Calculated properties

La-substituted m-phase Hf0.25Zr0.75O2 (P21/c) with a La cation fraction of 12.5% and a compensating O-vacancy fraction of 3.12%, unstressed, disorder represented by a single Zr21Hf7La4O62 quasirandom cell
functional: r2SCAN+rVV10
effective coordination number of O: 3.3
mean bond distance of O to its bonded neighbours: 2.149 angstrom

vacancy-compensated Zn-doped Pca2₁ Hf0.5Zr0.5O2, Zn on 3.12% of cation sites and vacancies on 1.56% of O sites, film constrained in plane to the (001) net of the polar phase, biaxially strained by 0%, own lowest-energy orientation, alloy modeled by one Zr16Hf15ZnO63 SQS
functional: r2SCAN+rVV10
effective coordination number of O: 3.4
mean bond distance of O to its bonded neighbours: 2.133 angstrom